ZrPt2S5Se [Cm, no. 8] was studied in rVV10 (remark: without LO-TO splitting), where its top zone-centre optical mode equals 349 1/cm.
aluminum antimonide [P4_2/mnm, no. 136] was studied in TM, where its ΔE_f equals 0.04 eV/atom. In experiments on AlSb (cubic, F-43m), the formation enthalpy is -50.2 kJ/mol, or -0.26 eV/atom (298 K).
Within DFT-HSE06, YSc2InN4 [P4/mmm, no. 123] (remark: doubtful: it includes the strain energy of another functional's geometry) is found to have a ΔE_f of -1.40 eV/atom.
SnHfO3 [R3m, no. 160] was studied in DFT-r2SCAN, where its ΔE_f equals -2.70 eV/atom.
Within DFT-PBEsol, TaRu3Ga2 [P4/mmm] is found to have a bulk modulus K of 243 GPa.
FeB4 [Pnnm] was studied in DFT-r2SCAN, where its density of states within about 0.4 eV of the Fermi energy equals 0.337 states/eV per atom, its shear modulus (VRH average) equals 207.6 GPa, its E_VRH equals 501.6 GPa, its ν_H equals 0.208, its v_L (polycrystal) equals 11.04 km/s and its isotropic aggregate V_S equals 6.700 km/s.
Ga2TaNbO8 [Cmmm] was studied in DFT-HSE06, where its calculated lowest direct bandgap equals 3.296 eV.
Within MACE-MPA-0 (machine-learned potential), AgZnAsO4 [I-4] (remark: without LO-TO splitting) is found to have a top zone-centre optical mode of 782 1/cm.
Within r²SCAN+D3(BJ), IrSnSe4 [C2/m] is found to have an average volume per atom of 23.1 Å^3/atom.
Within r²SCAN+D3(BJ)-ATM, BaHfAs2O8 [C2/m, no. 12] is found to have a calculated lowest direct bandgap of 4.946 eV.
Within DFT-HSE06, NaSr2AcTe2Se2 [P2/m, no. 10] (uniaxial strain ε = +2% along [010]) is found to have a calculated lowest direct bandgap of 2.072 eV.
Within r²SCAN+D3(BJ), BiAsSe3 [R3m, no. 160] is found to have a unit-cell edge length a of 3.951 angstrom, a lattice parameter c of 28.66 angstrom, a D_calc of 6.696 g/cm³, a mean distance to the closest neighbouring atom of 2.759 angstrom, a smallest first-neighbour distance of selenium of 2.655 angstrom and a distance from Se to its farthest first-shell neighbor of 3.041 angstrom.
Mg2STe [R-3m, no. 166] was studied in DFT-PBEsol, where its calculated VBM–CBM gap equals 0.32 eV.
Cs2SF4Cl2 [I4/m] was studied in SG4, where its calculated lowest direct bandgap equals 2.232 eV.
Within DFT-r2SCAN, MgPd5 [Cmmm] (+2.4% biaxial strain in the (001) plane, other dimensions held) (remark: without LO-TO splitting) is found to have a top zone-centre optical mode of 234 1/cm.
Within DFT-PBEsol, MgZnSi [F-43m, no. 216] (remark: doubtful) is found to have a formation energy referenced to the Fm-3m phases of Mg2Si and Zn2Si of -3.473 meV/atom.
TaPd2P2 [P-3m1, no. 164] was studied in DFT-PBEsol, where its density of states within about 0.2 eV of the Fermi energy equals 0.469 states/eV per atom, its shear modulus (VRH average) equals 51.75 GPa, its E_VRH equals 142.1 GPa, its elastic stiffness constant C11 equals 257.1 GPa, its elastic stiffness constant C12 equals 142.9 GPa and its elastic stiffness constant C13 equals 161.3 GPa.
Within DFT-PBEsol, niobium diphosphide [C2/m, no. 12] is found to have a ΔE_f of -0.80 eV/atom.
Within DFT-PBEsol, MgScNO [P4/mmm, no. 123] is found to have an elastic stiffness constant C33 of 354.1 GPa, an elastic stiffness constant C44 of 150.8 GPa, a ν_H of 0.195, a v_L (polycrystal) of 9.772 km/s, an isotropic aggregate V_S of 6.016 km/s and a Debye temperature from elastic constants of 902.9 K.
Sb3GaN4 [P3m1] was studied in WC (remark: doubtful: it includes the strain energy of another functional's geometry), where its ΔE_f equals 0.41 eV/atom.
InAlAsSb [Pmm2, no. 25] was studied in DFT-r2SCAN, where its calculated VBM–CBM gap equals 0.61 eV.
Mg3CdTe3S [R3m, no. 160] was studied in N12-SX, where its calculated VBM–CBM gap equals 2.60 eV.
Hf2ZrTiSi2 [Fmm2, no. 42] was studied in DFT-r2SCAN, where its ΔE_f equals -0.75 eV/atom.
Within HSE06+D3(BJ), tantalum diselenide [R-3m, no. 166] (under biaxial strain of +1% in the (0001) plane) is found to have a density of states within about 0.2 eV of the Fermi energy of 0.429 states/eV per atom, a Fermi-surface average of v_F of 6.288 10⁵ m/s, an E_strain of 2.109 meV/atom and a mean in-plane stress σ_∥ (positive = tensile) of 1.696 GPa.
Ca2RuIrGaSi [Pmm2, no. 25] was studied in DFT (LDA), where its density of states within about 0.4 eV of the Fermi energy equals 0.391 states/eV per atom.
ZrTiSnS6 [P3m1, no. 156] was studied in mTASK (remark: doubtful), where its electron band mass equals 0.59 m_e.
CdHg4SeS2Te2 [Cm, no. 8] was studied in DFT-r2SCAN, where its highest zone-center phonon frequency of the computed cell equals 267.7 1/cm and its formation energy referenced to the Cm phases of CdHg4Se3Te2 and CdHg4S3Te2 equals -0.802 meV/atom.
Within PET-OMat-S (machine-learned potential), AlB2N3 [P6_3mc, no. 186] (under biaxial strain of -0.5% in the (0001) plane) is found to have a lattice thermal conductivity (κ_xx + κ_yy + κ_zz)/3 at 300 K of 91.39 W m-1 K-1, a lattice thermal conductivity perpendicular to the c axis at 300 K of 102.7 W m-1 K-1, a c-axis component of the lattice thermal conductivity tensor at 300 K of 68.73 W m-1 K-1 and an isotopically pure lattice thermal conductivity κ_pure at 300 K, averaged over x, y and z of 96.54 W m-1 K-1.
H2ScBr5 [P1, no. 1] was studied in rVV10, where its bulk modulus K equals 14 GPa.
Within SCAN+rVV10, Cd4Zn2SeS3Te2 [C2, no. 5] is found to have an electron band mass of 0.11 m_e.
TePBr [P3m1, no. 156] was studied in r²SCAN+D3(BJ), where its D_calc equals 4.968 g/cm³, its mean distance to the closest neighbouring atom equals 2.717 angstrom, its unit-cell edge length a equals 3.816 angstrom, its lattice parameter c equals 6.320 angstrom and its mean P-site bond distance (CN = 6) equals 2.740 angstrom.
Ta2PdAu3 [P4mm] was studied in DFT-HSE06, where its density of states within about 0.2 eV of the Fermi energy equals 0.393 states/eV per atom.